DFT results

t-phase Hf₀.₅Zr₀.₅O₂ (P42/nmc) doped with 12.5% Nb (cation-site basis) and 6.25% N (anion-site basis), stress-free, one quasi-random Hf14Zr14Nb4O60N4 cell; r2SCAN+rVV10 (remark: not checked against measurements); shortest edge of the pseudocubic cell 5.063 Å; middle edge of the pseudocubic cell 5.063 Å; longest edge of the pseudocubic cell 5.218 Å
TiBr4 adsorbed on Ir(111), with a quarter layer of O in fcc hollows (2×2), coverage 0.98 per nm², intact; rev-vdW-DF2 (remark: not checked against measurements; at best metastable, as a reacted form is lower in r2SCAN+rVV10; a bond of the surface opens); adsorption energy (negative if bound) -2.67 eV